Computed values

- Hf2Pd3Ag in P4mm, neutral C interstitial, 24-atom cell, from the pure elements: HSE06 (remark: doubtful: it includes the strain energy of another functional's geometry) E_form 1.44 eV
- Y6SnP2S3 in #2, H_i⁰, 36-atom supercell, elemental reference states: optPBE-vdW (remark: doubtful: it includes the strain energy of another functional's geometry) E_form 0.51 eV
- Ag3InTiSe4 in #215, Ag_Ti⁰, 36-atom supercell, elemental reference states: MACE-MPA-0 (machine-learned potential) E_form 3.13 eV
- Mo3S3Br in #148, Br_Mo⁰, 28-atom supercell, elemental reference states: HSE06 (remark: doubtful: it includes the strain energy of another functional's geometry) E_form 4.61 eV
- LaPtPdAl2 in #129, Al_Pt⁰, 30-atom supercell, elemental reference states: PBEsol E_form 1.79 eV
- Cd3ZnS4 in Amm2, neutral Cd vacancy (site 1 of 2), 32-atom cell, from the pure elements: PBEsol (remark: doubtful) E_form 3.87 eV
- CrPtPd6 in #123, Pt_Pd⁰ (site 1 of 2), 32-atom supercell, elemental reference states: r2SCAN E_form -0.17 eV
- In6Ga2P3As5 in #1, V_Ga⁰ (next to 1 As and 3 P), 32-atom supercell, elemental reference states: r2SCAN E_form 4.25 eV
- AlB2P2As in #36, V_P⁰ (next to 2 B), 72-atom supercell, elemental reference states: SCAN+rVV10 (remark: doubtful: it includes the strain energy of another functional's geometry) E_form 2.91 eV
- GaBP2 in Pmc21, neutral B vacancy, 32-atom cell, from the pure elements: LDA (remark: doubtful: it includes the strain energy of another functional's geometry) E_form 2.72 eV
- MgCd2ZnO4 in #1, V_Zn⁰, 32-atom supercell, elemental reference states: PET-OMat-S+D3(BJ) (machine-learned potential) E_form 6.03 eV
- Hf4AuS8 in #119, Au_i⁰, 26-atom supercell, elemental reference states: r2SCAN E_form 1.32 eV
- Mo3IrPtAl3 in #146, Ir_Al⁰, 32-atom supercell, elemental reference states: r2SCAN E_form 0.30 eV
- chalcopyrite AgAlS2 in #122, V_Ag⁰, 40-atom supercell, elemental reference states: r²SCAN+D4 E_form 1.40 eV
- wolframite-type FeNbO4, V_Fe⁰, 24-atom supercell, elemental reference states: r2SCAN E_form 7.16 eV
- CoNiGe4 in #69, Ge_i⁰, 24-atom supercell, elemental reference states: PET-OMat-S (machine-learned potential) E_form 2.66 eV
- In6Ga2As5Sb3 in Cm, neutral Sb-on-As antisite (site 5 of 5), 32-atom cell, from the pure elements: PBEsol E_form 0.40 eV
- YRh7 in Fm-3m, neutral Y vacancy, 32-atom cell, Y-rich: PBEsol E_form 3.55 eV
- YPt2Ge in #194, V_Pt⁰, 32-atom supercell, elemental reference states: BLYP (remark: doubtful: it includes the strain energy of another functional's geometry) E_form 0.88 eV
- Au3In in #221, Au_i⁰, 32-atom supercell, Au-rich conditions: HSE06 (remark: doubtful: it includes the strain energy of another functional's geometry) E_form 2.01 eV
- SnGeSi4N8 in #82, V_Sn⁰, 56-atom supercell, elemental reference states: r2SCAN E_form 7.38 eV
- MgBi2 in #12, Bi_Mg⁰, 36-atom supercell, Bi-rich conditions: rev-vdW-DF2 (remark: doubtful: it includes the strain energy of another functional's geometry) E_form 0.81 eV
- Mg3Cd3S4Te2 in #6, V_Mg⁰ (site 1 of 3), 24-atom supercell, elemental reference states: HSE06 (remark: doubtful: it includes the strain energy of another functional's geometry) E_form 5.32 eV
- Cs2BiF6 in #164, V_Cs⁰, 27-atom supercell, elemental reference states: HSE06 (remark: doubtful: it includes the strain energy of another functional's geometry) E_form 4.53 eV
- GaAl5PAs5 in #25, V_As⁰ (site 3 of 5), 24-atom supercell, elemental reference states: LDA (remark: doubtful: it includes the strain energy of another functional's geometry) E_form 3.81 eV
- Zr7C2N5 in #12, V_Zr⁰ (site 3 of 4), 42-atom supercell, elemental reference states: HSE06 (remark: doubtful: it includes the strain energy of another functional's geometry) E_form 6.12 eV
- NbWS4 in P1, neutral W-on-Nb antisite, 36-atom cell, from the pure elements: HSE06+D3(BJ) (remark: doubtful: it includes the strain energy of another functional's geometry) E_form 0.84 eV
- ScNbPd14 in #123, V_Pd⁰ (site 1 of 5), 32-atom supercell, elemental reference states: HSE06 (remark: doubtful: it includes the strain energy of another functional's geometry) E_form 1.52 eV
- In12GaSn3 in #123, V_In⁰ (site 1 of 5), 32-atom supercell, elemental reference states: r²SCAN+SOC (remark: doubtful: it includes the strain energy of another functional's geometry) E_form 0.08 eV
- YRhNiB2C in I-4m2, neutral C interstitial, 30-atom cell, from the pure elements: SevenNet-0 (machine-learned potential) E_form 1.78 eV
- Ca4Mg in #87, V_Mg⁰, 25-atom supercell, Ca-rich conditions: r2SCAN E_form 0.64 eV
- La3Cu4P4O2 in I4/mmm, neutral P-on-Cu antisite, 26-atom cell, from the pure elements: r2SCAN E_form 1.86 eV